Computed values

Calculations on Zr3Te2 in I4/mmm, no. 139 with derived from the RPA on formation and cohesion (on r²SCAN's orbitals) yield a RPA-calculated compound formation energy ΔEf per Te of -2.05 eV.